{"compound": "CrV₃S₆", "space_group": "P1̄", "method": "DFT (r2SCAN)", "B/G": 1.23, "longitudinal wave velocity [km s⁻¹]": 6.09, "transverse acoustic velocity [km s⁻¹]": 3.80, "average speed of sound [km s⁻¹]": 4.19, "T_D [K]": 485, "theoretical minimum κ_L [W/(m K)]": 1.2}
{"compound": "BaVSbO₆", "space_group": "P3̄1c", "method": "DFT (r2SCAN)", "B/G": 2.57, "longitudinal wave velocity [km s⁻¹]": 5.43, "transverse acoustic velocity [km s⁻¹]": 2.75, "average speed of sound [km s⁻¹]": 3.08, "T_D [K]": 373, "theoretical minimum κ_L [W/(m K)]": 1.0}
{"compound": "Zr₃SiO₈", "space_group": "I4̄2m", "method": "DFT (r2SCAN)", "B/G": 5.69, "longitudinal wave velocity [km s⁻¹]": 7.13, "transverse acoustic velocity [km s⁻¹]": 2.69, "average speed of sound [km s⁻¹]": 3.05, "T_D [K]": 412, "theoretical minimum κ_L [W/(m K)]": 1.4}
{"compound": "Ta₄Au₂CN", "space_group": "P3̄m1", "method": "DFT (r2SCAN)", "remark": "metallic, and in good metals electrons carry most of the heat", "B/G": 2.49, "longitudinal wave velocity [km s⁻¹]": 4.73, "transverse acoustic velocity [km s⁻¹]": 2.42, "average speed of sound [km s⁻¹]": 2.71, "T_D [K]": 330, "theoretical minimum κ_L [W/(m K)]": 0.89}
{"compound": "RhPdBi₄", "space_group": "P4/mmm", "method": "r²SCAN+rVV10", "remark": "metallic, and in good metals electrons carry most of the heat", "B/G": 3.60, "longitudinal wave velocity [km s⁻¹]": 3.31, "transverse acoustic velocity [km s⁻¹]": 1.49, "average speed of sound [km s⁻¹]": 1.68, "T_D [K]": 171, "theoretical minimum κ_L [W/(m K)]": 0.41}
{"compound": "Pd₂Cu₇", "space_group": "P3̄1m", "method": "DFT (r2SCAN)", "remark": "metallic, and in good metals electrons carry most of the heat", "B/G": 3.05, "longitudinal wave velocity [km s⁻¹]": 4.95, "transverse acoustic velocity [km s⁻¹]": 2.36, "average speed of sound [km s⁻¹]": 2.66, "T_D [K]": 343, "theoretical minimum κ_L [W/(m K)]": 1.0}
{"compound": "Cs2PtI6", "space_group": "Fm-3m", "method": "r²SCAN+rVV10", "B/G": 1.83, "longitudinal wave velocity [km s⁻¹]": 2.12, "transverse acoustic velocity [km s⁻¹]": 1.19, "average speed of sound [km s⁻¹]": 1.33, "T_D [K]": 115, "theoretical minimum κ_L [W/(m K)]": 0.21}
{"compound": "CuAl(SO₄)₂Cl·14H₂O", "space_group": "P1̄", "method": "r²SCAN+rVV10", "B/G": 3.21, "longitudinal wave velocity [km s⁻¹]": 4.99, "transverse acoustic velocity [km s⁻¹]": 2.34, "average speed of sound [km s⁻¹]": 2.64, "T_D [K]": 377, "theoretical minimum κ_L [W/(m K)]": 1.2}
{"compound": "Y₆Ge₃SeS₂", "space_group": "C2/m", "method": "DFT (r2SCAN)", "remark": "metallic, and in good metals electrons carry most of the heat", "B/G": 1.53, "longitudinal wave velocity [km s⁻¹]": 5.16, "transverse acoustic velocity [km s⁻¹]": 3.05, "average speed of sound [km s⁻¹]": 3.38, "T_D [K]": 348, "theoretical minimum κ_L [W/(m K)]": 0.75}
{"compound": "Yb₂InGe₂", "space_group": "P4/mbm", "method": "DFT (r2SCAN)", "remark": "metallic, and in good metals electrons carry most of the heat", "B/G": 1.50, "longitudinal wave velocity [km s⁻¹]": 3.63, "transverse acoustic velocity [km s⁻¹]": 2.16, "average speed of sound [km s⁻¹]": 2.39, "T_D [K]": 251, "theoretical minimum κ_L [W/(m K)]": 0.55}
{"compound": "CoMn₂Te₄", "space_group": "C2/m", "method": "DFT (r2SCAN)", "remark": "metallic, and in good metals electrons carry most of the heat", "B/G": 2.23, "longitudinal wave velocity [km s⁻¹]": 3.65, "transverse acoustic velocity [km s⁻¹]": 1.94, "average speed of sound [km s⁻¹]": 2.16, "T_D [K]": 225, "theoretical minimum κ_L [W/(m K)]": 0.51}
{"compound": "HfPdGa₅", "space_group": "P4/mmm", "method": "DFT (r2SCAN)", "remark": "metallic, and in good metals electrons carry most of the heat", "B/G": 3.08, "longitudinal wave velocity [km s⁻¹]": 4.19, "transverse acoustic velocity [km s⁻¹]": 2.00, "average speed of sound [km s⁻¹]": 2.25, "T_D [K]": 259, "theoretical minimum κ_L [W/(m K)]": 0.69}
{"compound": "BiSb₃S₆", "space_group": "P2₁/m", "method": "r²SCAN+rVV10", "B/G": 2.02, "longitudinal wave velocity [km s⁻¹]": 3.35, "transverse acoustic velocity [km s⁻¹]": 1.83, "average speed of sound [km s⁻¹]": 2.04, "T_D [K]": 208, "theoretical minimum κ_L [W/(m K)]": 0.46}
{"compound": "YMnCo₃B", "space_group": "P6/mmm", "method": "DFT (r2SCAN)", "remark": "metallic, and in good metals electrons carry most of the heat", "B/G": 2.98, "longitudinal wave velocity [km s⁻¹]": 5.21, "transverse acoustic velocity [km s⁻¹]": 2.51, "average speed of sound [km s⁻¹]": 2.82, "T_D [K]": 358, "theoretical minimum κ_L [W/(m K)]": 1.0}
{"compound": "FeCo₂", "space_group": "Cmcm", "method": "DFT (r2SCAN)", "remark": "metallic, and in good metals electrons carry most of the heat", "B/G": 1.83, "longitudinal wave velocity [km s⁻¹]": 6.36, "transverse acoustic velocity [km s⁻¹]": 3.58, "average speed of sound [km s⁻¹]": 3.98, "T_D [K]": 529, "theoretical minimum κ_L [W/(m K)]": 1.5}
{"compound": "Ti₄V₂Al₃C₃", "space_group": "C2/c", "method": "DFT (r2SCAN)", "remark": "metallic, and in good metals electrons carry most of the heat", "B/G": 1.27, "longitudinal wave velocity [km s⁻¹]": 8.65, "transverse acoustic velocity [km s⁻¹]": 5.36, "average speed of sound [km s⁻¹]": 5.91, "T_D [K]": 747, "theoretical minimum κ_L [W/(m K)]": 1.9}